Simulation summary

optB88-vdW gives intermetallic HfRuSn (F-43m) (remark: without LO-TO splitting) a highest-frequency Γ mode without LO–TO splitting of 152 1/cm.
MACE-MPA-0 (machine-learned potential) gives Lu4Ir2AgAuC2 (I4/mmm) (+2.25% shear strain between [100] and [001]) (remark: without LO-TO splitting) a highest-frequency Γ mode without LO–TO splitting of 905 1/cm.
PBEsol gives NaYSeTe (I2_12_12_1) (remark: without LO-TO splitting) a highest-frequency Γ mode without LO–TO splitting of 230 1/cm.
PET-OMat-S+D3(BJ) (machine-learned potential) gives AuGaTe2 (P1) (+1% biaxial strain in the (001) plane, other dimensions held) (remark: without LO-TO splitting) a highest-frequency Γ mode without LO–TO splitting of 233 1/cm.